Simulation summary

rev-vdW-DF2 gives the reaction Al(CH₃)₃* → Al(CH₃)₂* + CH₃* on Al/Cu-terminated θ-CuAl₂(101) (remark: this method puts whole depositions too far uphill) a reaction energy with each species adsorbed separately of -0.31 eV.

r2SCAN+rVV10//rev-vdW-DF2 predicts that the reaction HI* → H* + I* on Mo(110) precovered with 1.1 PhMe per nm² (1.75 nm² cell) (remark: not checked against measurements) has a reaction energy with each species adsorbed separately of -2.80 eV.

RPBE//rev-vdW-DF2 predicts that cyclo[CH(SiI₃)CHCHCHCH]* ⟶ (Cp)* + SiI₃* on Mo₅Si₃(110) with Si termination (remark: not checked against measurements) has a reaction energy with each species adsorbed separately of 0.08 eV.

rev-vdW-DF2 predicts that the reaction Cu(CH3N(CH3)CH2C(CH3)O)* → Cu* + CH3N(CH3)CH2C(CH3)O* on Al/Cu-terminated η2-CuAl(001) (axes b < c < a) (remark: this method puts whole depositions too far uphill) has a reaction energy with each species adsorbed separately of -0.12 eV.

optB88-vdW//rev-vdW-DF2 gives AlH(CH₃)* → Al(CH₃)* + H* on the Al-terminated D0₂₃ ZrAl₃(110) surface (remark: this method puts whole depositions too far uphill) a reaction energy with each species adsorbed separately of 0.09 eV.

HSE06-D3(BJ)//r2SCAN+rVV10 predicts that the reaction Br* + H* → HBr(g) (recombinative desorption) at the two atoms of one dimer (Si-Br and Si-H) on otherwise H-terminated 3C-SiC(001)-(2×1) surface (1.52 nm² cell) (remark: not checked against measurements) has a reaction energy to the separated products of 4.16 eV.

rev-vdW-DF2 gives *CH₃OH → *CH₂OH + *H on CH₂CHCHCH₂*-precovered Ru(0001), 2.0 CH₂CHCHCH₂* nm⁻² (1.02 nm² cell) (remark: not checked against measurements) a reaction energy with each species adsorbed separately of -0.21 eV.

optB88-vdW//rev-vdW-DF2 gives the reaction SiN(CH3)2* → N(CH3)2* + Si* on Mo/Si-terminated tetragonal MoSi2(110) (remark: not checked against measurements) a reaction energy with each species adsorbed separately of 0.01 eV.

rev-vdW-DF2 predicts that the reaction NH2* + O* → NH* + OH* on Ir(100) (remark: not checked against measurements) has a reaction energy with each species adsorbed separately of 0.15 eV.

RPBE//r2SCAN+rVV10 gives the etch step (*O)SiF3 + HCl(g) → *OH + SiClF3(g) (HCl breaking the last Si-O back bond; once the site has reacted with 2 HF; the site also has a dative bond to *NH2) on a-Si₂N₂O with coverages of 1.7 nm⁻² for NH₂, 3.4 nm⁻² for OH and 3.4 nm⁻² for NH (at the Si that starts bonded to F at 1.64, F at 1.64, F at 1.67, N at 1.75 and O at 1.77 Å, whose 1.77 Å bond breaks, 1.18 nm² cell) (remark: not checked against measurements; its edge-sharing tetrahedra may be unusually reactive; one patch of a glass that a learned potential made; one site of one small amorphous model; the reference surface relaxed to a lower form; the surface is metastable, as it has a lower form) a ΣE(isolated products) − ΣE(isolated reactants) of -0.78 eV.

RPBE//rev-vdW-DF2 gives the elementary step AlH(CH₃)₂* → AlH(CH₃)* + CH₃* over the Al termination of RuAl(100) in the presence of preadsorbed ruthenium (22.3 atoms/nm²) (1.07 nm² cell) (remark: this method puts whole depositions too far uphill; a bond is so stretched that an adsorbate may be little more than its pieces; the program warned about an electronic state; an adsorbed state may be short-lived; it may split as it lands; the surface itself rearranges; the layer rearranges into a lower form than its reference; the layer has a lower arrangement that the search missed; the layer is metastable) a reaction energy with each species adsorbed separately of -0.48 eV.

r2SCAN on r2SCAN+rVV10 geometries predicts that the reaction In-O + NH3 → In-NH2 + H-O of one molecule with one In-O bond in amorphous phase of InGaZnO₄ (at one 2.14 Å bond picked as typical, with the attacked In bonded to 6 O, and the leaving O to 1 Ga and 2 In at angles of 120° and 131° to the bond) (remark: the same calculation in r2SCAN+rVV10 missed its lab check on reaction energies; a learned potential made the glass; other bonds change too; the search is unsure in glasses with a metal) has a ΔE_rxn (vs. free molecule + empty glass, negative = favourable) of 1.67 eV.

optB88-vdW//rev-vdW-DF2 gives the reaction SiHCl₃* → SiHCl₂* + Cl* on Ni-terminated δ-Ni₂Si(100) (axes b < a < c) precovered with 13.4 Si per nm² (1.05 nm² cell) (remark: not checked against measurements; the surface itself rearranges) a reaction energy with each species adsorbed separately of -1.30 eV.

HSE06-D3(BJ)//r2SCAN+rVV10 predicts that the reaction O-H* + O-Ga(OH)2* → (O)2Ga(OH)* + H2O (condensation; following O-H* + GaMe3 → O-GaMe2* + CH4 and then O-GaMe2* + H2O → O-GaMe(OH)* + CH4 and then O-GaMe(OH)* + H2O → O-Ga(OH)2* + CH4; the grafted Ga is bonded to one O and one OH of the surface) on hydroxylated monoclinic HfO₂(-111) with 2.3 terminal and 2.3 bridging OH/nm² (1.31 nm² cell) (remark: not checked against measurements) has a reaction energy to the separated products of 2.12 eV, a ΔEr to the adsorbed product state, prior to desorption of 1.07 eV and an E_des of the gaseous product of 1.05 eV.

rev-vdW-DF2//r2SCAN+rVV10 predicts that the reaction Te (adatom) + As (top layer) → Te (top layer) + As (adatom) (an adatom's exchange into the top layer) on clean AlAs (110) (1.36 nm² cell) (remark: not checked against measurements) has a reaction energy (negative = exothermic) of 0.16 eV and a best-site reaction energy to the product, among the sites sampled of 0.18 eV.

RPBE//rev-vdW-DF2 gives the reaction Rh(CF3C(O)CC(CF3)O)* → Rh* + CF3C(O)CC(CF3)O* on Rh(100) (remark: this method puts whole depositions too far uphill; a bond is so stretched that an adsorbate may be little more than its pieces; a ligand is bound by another atom than usual) a reaction energy with each species adsorbed separately of -0.32 eV.

rev-vdW-DF2 gives the reaction Ti(CH3CH(CH3)O)* → Ti(CH3CH(CH2)O)* + H* on Si/Ti-terminated Ti5Si3(0001) (remark: this method puts whole depositions too far uphill; the program warned about an electronic state) a reaction energy with each species adsorbed separately of -1.53 eV.

rev-vdW-DF2//r2SCAN+rVV10 gives the reaction O-Al(iBu)2* + NH3 → O-Al(iBu)(NH2)* + isobutane (co-reactant's ligand exchange; following O-H* + Al(iBu)3 → O-Al(iBu)2* + isobutane; the grafted Al is bonded to one O and one OH of the surface) on OH-terminated α-cristobalite SiO₂(101) with 4.9 OH nm⁻² as single silanols (1.63 nm² cell) (remark: not checked against measurements) a final-state energy with the by-product desorbed, referenced to the isolated reactants of -0.47 eV, an overall reaction energy at the most favourable site found (isolated reactants → isolated products) of -1.20 eV, an energy change on going from infinitely separated reactants to surface-bound products, before any desorb of -0.69 eV and a desorption energy E_des of the gaseous product of 0.22 eV.

HSE06-D3(BJ)//r2SCAN+rVV10 gives the reaction SiH2CH3* → SiH(CH3)* + H* (decomposition of an adsorbed fragment; the group's H moves to a surface Ge atom that is three or more bonds from its site, and its Si atom bonds to a surface Ge atom that is two bonds from its site) at the two atoms of one dimer (Ge-SiH2CH3 and Ge-H) on otherwise adsorbate-free Si(001)-(2×1) capped by one monolayer of Ge (2.36 nm² cell) (remark: not checked against measurements; a state with two lone dangling bonds may have a lower, spin-polarized form; the reference surface relaxed to a lower form) a reaction energy (negative = exothermic) of 0.22 eV.

r2SCAN+rVV10//rev-vdW-DF2 predicts that the reaction Hf(NH3)Cp2Cl2* → Hf(NH2)Cp2Cl2* + H* on Hf/N-terminated HfN(100) (remark: this method puts whole depositions too far uphill; an adsorbate's ring lies on the surface, and has nearly left its metal) has a reaction energy with each species adsorbed separately of -2.63 eV.

HSE06-D3(BJ)//r2SCAN+rVV10 gives the etch step (*Ge)(*GeH)GeF2 → the surface without it + GeF2(g) (GeF2 leaving; once the site has reacted with 1 HF) on Ge(110), with one H on each top Ge atom (1.36 nm² cell) (remark: not checked against measurements) an energy change to the adsorbed products prior to desorption of 0.85 eV.

RPBE//rev-vdW-DF2 gives the surface reaction WO₂(ad) → WO(ad) + O(ad) on the Si termination of tetragonal WSi₂(112) in the presence of preadsorbed Si (16.9 atoms per nm²) (1.24 nm² cell) (remark: this method puts whole depositions too far uphill; the surface itself rearranges; an adsorbed state may be short-lived; the layer rearranges into a lower form than its reference; the layer has a lower arrangement that the search missed) a reaction energy with each species adsorbed separately of -1.16 eV.

RPBE//r2SCAN+rVV10 predicts that the etch step (*N)2(*NH)SiF + HCl(g) → (*N)(*NH)SiClF + *NH (HCl breaking the Si-N back bond (to *N)) on amorphous Si₃N₄ with F and NH surface densities of 4.3 and 4.3 nm⁻², respectively (at the Si that starts bonded to F at 1.59, N at 1.69, N at 1.80 and N at 1.84 Å, whose 1.80 Å bond breaks, 1.16 nm² cell) (remark: not checked against measurements; a ligand bridges two atoms, which the equation doesn't show; its edge-sharing tetrahedra may be unusually reactive; one patch of a glass that a learned potential made; one site of one small amorphous model; the surface is metastable, as it has a lower form) has an energy change on forming the product from the separated reactants of 0.83 eV.

r2SCAN+rVV10//rev-vdW-DF2 predicts that the reaction Al(iPr-amd)(C2H5)2* → Al(iPr-amd)(C2H5)* + C2H5* on Al-terminated NiAl(100) (iPr-amd: N,N'-diisopropylacetamidinate) (remark: this method puts whole depositions too far uphill; a bond is so stretched that an adsorbate may be little more than its pieces) has a reaction energy with each species adsorbed separately of -1.00 eV.

rev-vdW-DF2 predicts that the reaction NiO(iPr-dad)* → Ni(iPr-dad)* + O* on Ni(111) (iPr-dad: 1,4-diisopropyl-1,4-diazabutadiene) (remark: this method puts whole depositions too far uphill) has a reaction energy with each species adsorbed separately of 0.28 eV.

rev-vdW-DF2 predicts that the surface reaction CH₂N(CH)CH₂CH₂N_ads → CHN(CH)CH₂CH₂N_ads + H_ads on CoSi₂(110), Co/Si termination (remark: not checked against measurements) has a reaction energy with each species adsorbed separately of 0.00 eV.

r2SCAN on r2SCAN+rVV10 geometries gives the reaction Si-O + NH3 → Si-NH2 + H-O of one molecule with one Si-O bond in amorphous phase of Hf₂Si₂O₅N₂ (at one 1.59 Å bond picked as typical, with the attacked Si bonded to 4 O, and the leaving O to 1 Si and 1 Hf at an angle of 129° to the bond) (remark: the same calculation in r2SCAN+rVV10 missed its lab check on reaction energies; a learned potential made the glass; other bonds change too; the search is unsure in glasses with a metal) a ΔE_rxn (vs. free molecule + empty glass, negative = favourable) of 0.98 eV.

RPBE//rev-vdW-DF2 gives the reaction SiF(CH3)2* → SiFCH3* + CH3* on Pt(111) (remark: not checked against measurements) a reaction energy with each species adsorbed separately of -0.43 eV.

RPBE//rev-vdW-DF2 gives *AlH(CH₃)₂ + *Ti(CH₃)Cl₃ → *AlH(CH₃)₂Cl + *Ti(CH₃)Cl₂ on Al-terminated Al₃Ti(110) (remark: this method puts whole depositions too far uphill) a reaction energy with each species adsorbed separately of 0.29 eV.

r2SCAN+rVV10//rev-vdW-DF2 gives the surface reaction Ni(CH₂CHCH₂)* + H* → Ni* + CH₃CHCH₂* on the Al-terminated Ni₂Al₃(10-11) surface (remark: this method puts whole depositions too far uphill) a reaction energy with each species adsorbed separately of 0.43 eV.

r2SCAN+rVV10//rev-vdW-DF2 predicts that the reaction CH3OH* → CH3* + OH* on Si-terminated HfSi(210) (axes b < c < a) (remark: not checked against measurements) has a reaction energy with each species adsorbed separately of -0.82 eV.

r2SCAN+rVV10 predicts that the reaction Al-N + CH3OH → Al-OCH3 + H-N of one molecule with one Al-N bond in amorphous phase of AlN (at one 1.92 Å bond picked as typical, with the attacked Al bonded to 4 N, and the leaving N to 4 Al at angles of 102°, 106° and 124° to the bond) (remark: this method missed its lab check on reaction energies; a learned potential made the glass; other bonds change too; the search is unsure in glasses with a metal; the molecule falls apart with no barrier; the attacked bond doesn't fully break) has a ΔE_rxn (vs. free molecule + empty glass, negative = favourable) of 4.58 eV.